{"formula": "tetragonal Hf2NbGe2(211) slab", "sg": "No. 127", "xc": "r²SCAN+rVV10", "E_vac − E_F [eV]": 4.16}